With LAK ΔSCF on r2SCAN geometries, we obtain for a Zn atom (neighbours O at 1.91, 2.00, 2.07 and 2.41 Å; H at 1.65 Å; nearest metal Zn at 2.86 Å; 1.65 Å from the defect) at an O vacancy with one H 3.7 Å away (charge -1; as H on metal; the missing O was bonded to 4 Zn; the metals nearest to the vacant site are Zn at 1.3 Å, Zn at 1.7 Å, Zn at 1.7 Å, Zn at 2.8 Å and In at 3.3 Å) in a-In-Zn-O (cation ratio In:Zn = 1:3) (remark: not checked against measurements; a learned potential made the glass; it may ionize in a larger cell; metals trap two of the electrons, and in HSE06 such forms are almost never as stable as charge +1; includes a lasting rearrangement of the glass; without the cell's charged background, about 0.2 eV higher per unit of positive charge) a Zn 2p binding energy relative to the average for zinc in the defect-free film of -0.30 eV.